First-principles data

- an In dangling bond (backed by two P and one O) near the interface of HfO2 on In-terminated InP(001), 0.9 Å into the InP from interface 2, the lower cation-terminated (001) face of InP against HfO2, total charge 0, reaction: In• + H2 → In-H + H: r²SCAN (remark: one path at one site in one model; the released atom ends up bonded, not free; not checked against measurements) E$_{TS}$ − E$_{IS}$ 1.76 eV, reverse activation energy 0.51 eV, reaction energy, ΔE 1.25 eV
- a-HfO$_2$/a-In$_2$O$_3$ interface with a nearby oxygen vacancy, 6.5 Å into the amorphous In2O3 from interface 2, total charge 0, reaction: the O vacancy + H2 → 2 H on its cations: RPBE (remark: one path at one site in one model; not checked against measurements) E$_{TS}$ − E$_{IS}$ 0.58 eV, reverse activation energy 0.49 eV, reaction energy, ΔE 0.09 eV
- Si dangling bond (three O back bonds) near the SiO$_2$/Si(001) interface (model 2), 2.6 Å into the amorphous SiO2 from interface 1, total charge 0, reaction: among the atoms of Si• + HCl, a step that breaks H-Cl and Si-H and forms Si-H and Si-Cl: HISS (remark: one path at one site in one model; a more direct path may be much lower; the dangling bond's spin starts on another atom; not checked against measurements) E$_{TS}$ − E$_{IS}$ 1.21 eV, reverse activation energy 0.97 eV
- a-Al$_2$O$_3$/a-In$_3$GaZn$_2$O$_8$ interface with a nearby oxygen vacancy, 1.3 Å into the amorphous Al2O3 from interface 1, total charge +1, reaction: H in the O vacancy → the vacancy + H on a nearby anion: HISS (remark: one path at one site in one model; an end point may not be fully relaxed; the reactants have a lower arrangement; not checked against measurements) E$_{TS}$ − E$_{IS}$ 1.66 eV, reaction energy, ΔE 0.49 eV
- regular O atom near the a-Al$_2$O$_3$/a-InGaZnO$_4$ interface, 2.0 Å into the amorphous Al2O3 from interface 2, total charge +1, reaction: O-H → H on another O, sought towards the channel's middle: r²SCAN (remark: one path at one site in one model; not checked against measurements) E$_{TS}$ − E$_{IS}$ 0.36 eV, reverse activation energy 0.18 eV, reaction energy, ΔE 0.18 eV
- an N vacancy near the interface of Al2O3 on GaN(0001), 1.5 Å into the GaN from interface 1, the Ga face, (0001), of GaN against Al2O3, total charge +2, reaction: H in the N vacancy → the vacancy + H on a nearby anion: r²SCAN (remark: one path at one site in one model; not checked against measurements) E$_{TS}$ − E$_{IS}$ 1.21 eV, reverse activation energy 1.06 eV, reaction energy, ΔE 0.15 eV
- N-Ga3 dangling bond near the polar GaN/SiO$_2$ interfaces, 0.9 Å into the GaN from interface 2, the N face, (000-1), of GaN against SiO2, total charge +1, reaction: N-H + H on an anion → bare N + H2: r²SCAN (remark: one path at one site in one model; more than one step, with one saddle converged; the reactants have a lower arrangement; a lower spin state wasn't relaxed; not checked against measurements) E$_{TS}$ − E$_{IS}$ 5.16 eV
- As DB (backed by 2 Ga) near the Al$_2$O$_3$/GaAs(001) interface (As-terminated GaAs), 0.7 Å into the GaAs from interface 1, the upper As-terminated (001) face of GaAs against Al2O3, total charge 0, reaction: among the atoms of As• + HF, a step that breaks As-As, O-Al and F-H and forms As-H, As-As and Al-F: HSE06 (remark: one path at one site in one model; a more direct path may be much lower; an end point may not be fully relaxed; may include a change elsewhere in the stack; not checked against measurements) E$_{TS}$ − E$_{IS}$ 0.30 eV
- SiO$_2$/Si$_{0.5}$Ge$_{0.5}$(001) interface with the Si$_{0.5}$Ge$_{0.5}$ strained to Si, Si dangling bond (backed by two Si and one Ge, a model of the Pb1 centre) near the interface, 1.0 Å into the Si0.5Ge0.5 from interface 1, total charge 0, reaction: Si• + H2 → Si-H + H: r2SCAN+rVV10 (remark: one path at one site in one model; the same calculation in HSE06 missed its lab check) E$_{TS}$ − E$_{IS}$ 1.22 eV, reverse activation energy 0.08 eV, reaction energy, ΔE 1.14 eV
- C dangling bond (backed by three Si, a C adatom over a second-layer C) near the interface of nitrided SiO2 on the polar faces of 4H-SiC, 0.5 Å into the amorphous SiO2 from interface 1, the Si face, (0001), of 4H-SiC against nitrided SiO2, total charge +1, reaction: C-H + H in a bond of the channel → bare C + H2: HISS (remark: one path at one site in one model; the bonds that change differ from those named; an end point may not be fully relaxed; more than one step, with one saddle converged; the same calculation in HSE06 missed its lab check) E$_{TS}$ − E$_{IS}$ 1.50 eV
- Si DB with Si_2O backbonding near the HfSiO$_4$/Si(001) interface, 0.6 Å into the Si from interface 2, the lower (001) face of Si against HfSiO4, total charge 0, reaction: Si-H → bare Si + H in a nearby bond: r²SCAN (remark: one path at one site in one model; the same calculation in HSE06 missed its lab check) E$_{TS}$ − E$_{IS}$ 2.68 eV
- trivalent silicon defect (neighbors: 2 Ge + 1 Si) near the interface of Si-lattice-matched strained Si$_{0.75}$Ge$_{0.25}$(001) with a HfO$_2$-on-SiO$_2$ dielectric, 0.6 Å into the Si0.75Ge0.25 from interface 4, the lower (001) face of Si0.75Ge0.25 against SiO2, total charge 0, reaction: Si• + H2 → Si-H + H: HISS (remark: one path at one site in one model; the released atom ends up bonded, not free; an end point may not be fully relaxed; more than one step, with one saddle converged; the same calculation in HSE06 missed its lab check) E$_{TS}$ − E$_{IS}$ 1.06 eV
- near-interface Ge dangling bond with three Ge–Si back bonds in the SiO$_2$/unstrained Si$_{0.75}$Ge$_{0.25}$(001) system, 0.5 Å into the Si0.75Ge0.25 from interface 2, total charge 0, reaction: Ge• + H2 → Ge-H + H: HISS (remark: one path at one site in one model; the released atom ends up bonded, not free; the reactants have a lower arrangement; the same calculation in HSE06 missed its lab check) E$_{TS}$ − E$_{IS}$ 0.39 eV, reaction energy, ΔE -0.76 eV
- a-HfO$_2$/a-SiO$_2$ interface with a nearby oxygen vacancy, 1.2 Å into the amorphous HfO2 from interface 1, total charge +2, reaction: H in the O vacancy + H on a nearby anion → the vacancy + H2: r²SCAN (remark: one path at one site in one model; an end point may not be fully relaxed; may include a change elsewhere in the stack; the path dips below its start; the reactants have a lower arrangement; not checked against measurements) E$_{TS}$ − E$_{IS}$ 0.63 eV, reaction energy, ΔE -0.21 eV
- an N dangling bond (backed by two Si) near the interface of Si4O5N2 on Si(001), 3.7 Å into the amorphous Si4O5N2 from interface 2, total charge 0, reaction: N-H + H′2 → N-H′ + HH′: HSE06 (remark: one path at one site in one model; not checked against measurements) E$_{TS}$ − E$_{IS}$ 3.35 eV, reverse activation energy 3.19 eV, reaction energy, ΔE 0.16 eV
- dangling bond on an N atom bonded to two Si and one Ga, near Si$_3$N$_4$/polar-Al$_{0.25}$Ga$_{0.75}$N interfaces, 1.1 Å into the amorphous Si3N4 from interface 1, the metal face, (0001), of Al0.25Ga0.75N against Si3N4, total charge 0, reaction: N• + H2 → N-H + H: r2SCAN+rVV10 (remark: one path at one site in one model; the released atom ends up bonded, not free; more than one step, with one saddle converged; not checked against measurements) E$_{TS}$ − E$_{IS}$ 0.18 eV, reverse activation energy 1.89 eV
- an O vacancy near the interface of amorphous HfO2 on amorphous InGaZn4O7, 0.9 Å into the amorphous InGaZn4O7 from interface 2, total charge +1, reaction: H in the O vacancy → the vacancy + H on a nearby anion: r²SCAN (remark: one path at one site in one model; an end point may not be fully relaxed; not checked against measurements) E$_{TS}$ − E$_{IS}$ 1.11 eV, reverse activation energy 1.20 eV, reaction energy, ΔE -0.10 eV
- unsaturated bond on a Ga atom bonded to three N atoms, close to the interface of Si$_3$N$_4$ on the polar faces of GaN, 0.6 Å into the GaN from interface 1, the Ga face, (0001), of GaN against Si3N4, total charge 0, reaction: Ga-H + HF → Ga-F + H2: RPBE (remark: one path at one site in one model; a doubtful saddle; no saddle lies above both ends; not checked against measurements) E$_{TS}$ − E$_{IS}$ 0.00 eV, reverse activation energy 0.84 eV
- O vacancy near the interface of SiO2 on relaxed Si0.25Ge0.75(001), 0.1 Å into the Si0.25Ge0.75 from interface 1, total charge 0, reaction: Si-Si + H2O → Si-OH + H-Si: HISS (remark: one path at one site in one model; not checked against measurements) E$_{TS}$ − E$_{IS}$ 2.42 eV, reverse activation energy 2.21 eV, reaction energy, ΔE 0.20 eV
- a Si dangling bond (backed by two N and one O) near the interface of Si2N2O on Si(001), 3.5 Å into the amorphous Si2N2O from interface 1, total charge 0, reaction: Si-H + H2O → Si-OH + H2: HISS (remark: one path at one site in one model; not checked against measurements) E$_{TS}$ − E$_{IS}$ 1.87 eV, reverse activation energy 2.00 eV, reaction energy, ΔE -0.13 eV
- a-SiO$_2$/a-InGaZnO$_4$ interface with a nearby oxygen vacancy, 2.2 Å into the amorphous InGaZnO4 from interface 2, total charge 0, reaction: the O vacancy + H2 → 2 H on its cations: r²SCAN (remark: one path at one site in one model; an end point may not be fully relaxed; not checked against measurements) E$_{TS}$ − E$_{IS}$ 0.86 eV
- a-HfO$_2$/a-InGa$_3$Zn$_2$O$_8$ interface with a nearby oxygen vacancy, 2.6 Å into the amorphous InGa3Zn2O8 from interface 2, total charge 0, reaction: the O vacancy + H2 → 2 H on its cations: HISS (remark: one path at one site in one model; the H2 is bound to the site; not checked against measurements) E$_{TS}$ − E$_{IS}$ 0.45 eV, reverse activation energy 1.35 eV, reaction energy, ΔE -0.90 eV
- Si dangling bond back-bonded to two Si and one O near the interface of the Hf$_{0.5}$Zr$_{0.5}$O$_2$/SiO$_2$/Si(001) stack, 0.6 Å into the Si from interface 1, the upper (001) face of Si against SiO2, total charge 0, reaction: Si• + H2 → Si-H + H: HSE06 (remark: one path at one site in one model; the released atom ends up bonded, not free; this method missed its lab check) E$_{TS}$ − E$_{IS}$ 0.87 eV, reverse activation energy 0.73 eV, reaction energy, ΔE 0.14 eV
- •Si≡C3 defect near the Al$_2$O$_3$/4H-SiC(0001) interface, 0.8 Å into the 4H-SiC from interface 1, the Si face, (0001), of 4H-SiC against Al2O3, total charge +1, reaction: Si-H + H on an anion → bare Si + H2: HSE06 (remark: one path at one site in one model; this method missed its lab check) E$_{TS}$ − E$_{IS}$ 1.66 eV, reverse activation energy 0.05 eV, reaction energy, ΔE 1.61 eV
- a-HfO$_2$/a-InGaZnO$_4$ interface with a nearby oxygen vacancy, 1.5 Å into the amorphous HfO2 from interface 2, total charge +2, reaction: among the atoms of H in the O vacancy + H on a nearby anion, a step that breaks Hf-O, Hf-O, Hf-O and O-H and forms Hf-O, Hf-O and O-H: r²SCAN (remark: one path at one site in one model; a more direct path may be much lower; not checked against measurements) E$_{TS}$ − E$_{IS}$ 1.34 eV, reverse activation energy 1.30 eV
- a Ge dangling bond (backed by three Ge) near the interface of GeO2 on Ge(001), 1.5 Å into the Ge from interface 2, total charge +1, reaction: Ge-H + H on an anion → bare Ge + H2: HISS (remark: one path at one site in one model; the reactants have a lower arrangement; not checked against measurements) E$_{TS}$ − E$_{IS}$ 1.60 eV
- an N vacancy near the interface of Si3N4 on Si(001), 0.3 Å into the amorphous Si3N4 from interface 1, total charge +1, reaction: among the atoms of the N vacancy + H2, a step that breaks H-H and forms Si-H, Si-N and Si-H: HISS (remark: one path at one site in one model; a more direct path may be much lower; not checked against measurements) E$_{TS}$ − E$_{IS}$ 0.05 eV, reverse activation energy 2.59 eV
- threefold-coordinated Si with back bonds to one Ge, one O and one Si near the interface of HfO$_2$/SiO$_2$ on Si-strained Si$_{0.5}$Ge$_{0.5}$(001), 0.4 Å into the Si0.5Ge0.5 from interface 4, the lower (001) face of Si0.5Ge0.5 against SiO2, total charge 0, reaction: Si• + H2 → Si-H + H: HSE06 (remark: one path at one site in one model; the released atom ends up bonded, not free; this method missed its lab check) E$_{TS}$ − E$_{IS}$ 1.00 eV
- regular Al-O bond near the interface of Al2O3 on Ge(001), 0.9 Å into the amorphous Al2O3 from interface 1, the upper (001) face of Ge against Al2O3, total charge 0, reaction: Al-O + H2 → Al-H + H-O: r²SCAN (remark: one path at one site in one model; not checked against measurements) E$_{TS}$ − E$_{IS}$ 2.28 eV
- a Si dangling bond (backed by two Si and one O) near the interface of Al2O3 on Si(001), 0.6 Å into the Si from interface 2, the lower (001) face of Si against Al2O3, total charge 0, reaction: Si• + H2O → Si-OH + H: HSE06 (remark: one path at one site in one model; the molecule starts bonded to another atom; a route with other bond changes is lower; the released atom ends up bonded, not free; an end point may not be fully relaxed; not checked against measurements) E$_{TS}$ − E$_{IS}$ 1.66 eV
- an O vacancy near the interface of orthorhombic Hf0.5Zr0.5O2(100) on amorphous SiO2, 3.0 Å into the orthorhombic Hf0.5Zr0.5O2 from interface 1, total charge +1, reaction: H in the O vacancy → the vacancy + H on a nearby anion: r²SCAN (remark: one path at one site in one model; not checked against measurements) E$_{TS}$ − E$_{IS}$ 3.03 eV, reverse activation energy 1.10 eV, reaction energy, ΔE 1.94 eV
- Ga dangling-bond centre with two As and one O neighbours near the interface of Al$_2$O$_3$ and cation-terminated In$_{0.5}$Ga$_{0.5}$As(001), 0.5 Å into the In0.5Ga0.5As from interface 2, the lower cation-terminated (001) face of In0.5Ga0.5As against Al2O3, total charge 0, reaction: Ga-H → H in one of that atom's back bonds: RPBE (remark: one path at one site in one model; the bonds that change differ from those named; not checked against measurements) E$_{TS}$ − E$_{IS}$ 1.38 eV, reverse activation energy 0.90 eV, reaction energy, ΔE 0.48 eV